HSE06 predicts that MnPtF6 (space group R-3) has a density of 5.290 g/cm³ and a mean distance to the nearest neighbour of 1.955 Å. In the lab, it shows a density of 5.64 g/cm³ (LiSbF6 type, powder).